Q: What does HISS give for Ba2CdCu (R3m)?
A: The average volume per atom is 43 Å³/atom.

Q: What does DFT-HSE06 give for AlIn2GaO4F4 (Cm) (remark: doubtful: the cell and its end members may not have kept one structure)?
A: The ΔE_mix vs. P3m1 AlGa3O4F4 and P3m1 AlIn3O4F4 is 24.21 meV per atom.